bixbyite In2O3 in Ia-3, Na on In's site, C2-symmetric In site, neutral, 1e20 defects/cm³ / PBEsol (partly with r2SCAN force constants) + T-matrix and Boltzmann transport (remark: the same calculation in r2SCAN missed its lab check) / thermal conductivity (lattice part, 200 K) 15.4 W/mK / thermal conductivity (lattice part, 400 K) 7.80 W/mK / thermal conductivity (lattice part, 600 K) 5.46 W/mK
monoclinic HfO2 in P21/c, Li on Hf's site, charge -3, no free-carrier scattering, 1e20 defects/cm³, averaged over directions / HSE06 (partly with r2SCAN force constants) + T-matrix and Boltzmann transport (remark: the same calculation in r2SCAN missed its lab check on dopants that give free carriers; the defect's scattering is probably a little low; the host's anharmonic force constants fit less well than usual; rough, as an atom is too loosely held to be harmonic) / thermal conductivity (lattice part, 200 K) 12.7 W/mK / thermal conductivity (lattice part, 400 K) 7.41 W/mK / thermal conductivity (lattice part, 600 K) 5.40 W/mK